Calculated properties

| compound | space group | method | resistivity–mean free path product along the worst axis [×10⁻¹⁶ Ω m²] |
|---|---|---|---|
| Zn7Au2Ag2 | Imm2 | r²SCAN | 16.0 |